Calculated properties

r2SCAN+rVV10//rev-vdW-DF2 gives the reaction Al(CH3CH(CH2)CH3)2(hfac)* → Al(CH3CH(CH2)CH3)2* + hfac* on Al/Cu-terminated θ-CuAl2(101) (hfac: hexafluoroacetylacetonate) (remark: the same calculation in rev-vdW-DF2 missed its lab check; the surface itself rearranges; DFT didn't follow the whole path) an activation barrier from the adsorbed reactant of 1.17 eV and an energy of the transition state relative to the gas-phase reactant of -0.95 eV. rev-vdW-DF2 gives the reaction SiH2F2* → SiHF2* + H* on Si-terminated HfSi(210) (axes b < c < a) (remark: this method missed its lab check; the top lies below the separated reactants or products) an activation barrier from the adsorbed reactant of 0.28 eV and an energy of the transition state relative to the gas-phase reactant of -1.07 eV. rev-vdW-DF2 predicts that the reaction N2O* → NO* + N* on Ru(0001) precovered with 2.5 acac per nm² (1.59 nm² cell, acac: acetylacetonate) (remark: this method missed its lab check on clean surfaces' barriers) has an activation barrier from the adsorbed reactant of 0.16 eV, a reverse activation barrier from the separately adsorbed products of 2.01 eV and an energy of the transition state relative to the gas-phase reactant of -1.20 eV. optB88-vdW//rev-vdW-DF2 gives the reaction Ir(CH2CH)(C2H4)(acac)* → Ir(CH2CH)(acac)* + C2H4* on Ir(100) (acac: acetylacetonate) (remark: the same calculation in rev-vdW-DF2 missed its lab check; DFT didn't follow the whole path) an activation barrier from the adsorbed reactant of 0.53 eV.